Calculated properties

crystal, space group, case, method, remark, result, measured
CrB-type niobium monoboride, Cmcm, "(100)-oriented surface, 6.6 Å film", HSE06, -, vacuum work function 4.05 eV, NbB (Cmcm): work function 3.58 eV (extrapolated to 0 K from linear high-temperature dependence)
Ti3Ru, P4/mmm, "(110) surface, 6.4 Å film", HSE03, doubtful: it includes the strain energy of another functional's geometry, surface formation energy 2.15 J/m², -
RbLi2F3, Immm, "(100)-oriented surface, 7.7 Å film", mBEEF, -, EA 0.95 eV, -
triiron tetraselenide, R-3, -, PBEsol, "doubtful: the average over energy may be far from the value at the Fermi level itself, and can even change the other way", mean density of states in a window of roughly ±0.4 eV centred on EF 0.698 states/eV per atom; degree of spin polarisation around EF 11.84 %, -
La6Ru2Zn, C2/m, "(010)-oriented surface, 10.5 Å film", r2SCAN, -, calculated band-gap energy 0.00 eV, -
chromium silicon tritelluride, R-3, "nanosheet, 1 layer", rev-vdW-DF2, -, total magnetic moment per atom 0.60 Bohr magnetons per atom, -
Ta2ReMn, Pmma, -, HSE06, -, mean atomic volume 15.2 Å^3/atom, -
K2NiF4-type Ba2ZrO4, -, "Ta-on-Ba substitution, 1 in 10", r2SCAN+D3(BJ)-ATM, -, calculated largest energy gap near the Fermi level 3.661 eV; calculated energy of the lowest unoccupied state relative to the highest occupied state 0.000 eV, -
cubic perovskite strontium ferrate(IV), Pm-3m, "Cr-on-Fe substitution, 1 in 7", HSE06, -, energy of substitution -1.44 eV, -
Au2SnBi, P-6m2, "(11-20)-oriented surface, 4.5 Å film", r2SCAN+SOC, -, vacuum work function 4.21 eV, -
RhNiCuGa, F-43m, "(110) surface, 4.1 Å film", HSE06, -, calculated band-gap energy 0.00 eV, -
ZnBi2F12, -, "neutral F-site vacancy (site 1 of 6) in a sheet, 30-atom cell", HSE06, "doubtful: a missing or small moment may come from starting with too little spin, or none", calculated largest energy gap near the Fermi level 4.338 eV; calculated energy of the lowest unoccupied state relative to the highest occupied state 0.000 eV; cell spin magnetic moment 0.000 μB; highest spin magnetic moment among all atomic sites 0.000 μB, -
RbAgC2, P4/mmm, "As-on-C substitution, 1 in 16", r2SCAN, -, ⟨dNN⟩ at the dopant site 1.751 Å; ΔV_atom/V_atom 1.183 %, -
ordered TlCl0.6Br0.4, C2/m, -, vdW-DF2, -, harmonic average of the effective mass of holes over crystal directions 0.582 m_0, -
LaAuAsH, P3m1, -, HSE06, -, calculated band-gap energy 0.74 eV, -
Ge4C, P-1, "In-on-Ge substitution (site 4 of 4), 1 in 24", PBEsol, -, energy of substitution 0.93 eV, -
TiNb2Mo, F-43m, "(110) surface, 4.5 Å film", mBEEF, -, vacuum work function 4.36 eV, -
PbSnSSe, Cm, -, HSE06, -, length of lattice vector a 7.345 Å; b lattice parameter 12.68 Å; lattice parameter c 7.457 Å; mass per unit volume 6.612 g/cc; avg. NN distance rNN 2.822 Å; conventional unit-cell parameter β 108.6 °, -
Hg2SiTe4, I-42m, "(101)-oriented surface, 11.1 Å film", r2SCAN+rVV10+SOC, -, EA 4.02 eV, -
Ba3ScFe2O9, P-3m1, "neutral O-site vacancy (next to 1 Fe), 30-atom cell", PBEsol+DMFT, -, largest local d moment surviving at long times in the paramagnet 4.401 μB; maximum short-time (τ = 0) d-shell moment 4.466 μB, -
Au8Ag3Ga2, Cmmm, "neutral interstitial Au, 26-atom cell", r2SCAN+SOC, -, mean density of states in a window of roughly ±0.4 eV centred on EF 0.295 states/eV per atom, -
ordered CdS0.6Te0.4, R3m, "(11-20)-oriented surface, 6.4 Å film", r2SCAN+SOC, doubtful: it includes the strain energy of another functional's geometry, surface formation energy 0.33 J/m², -
SrNiCuSi, R3m, "(11-20)-oriented surface, 10.1 Å film", r2SCAN, -, vacuum work function 3.30 eV, -
Hf3Nb4C2N5, P1, -, r2SCAN+rVV10, -, mean density of states in a window of roughly ±0.4 eV centred on EF 0.325 states/eV per atom, -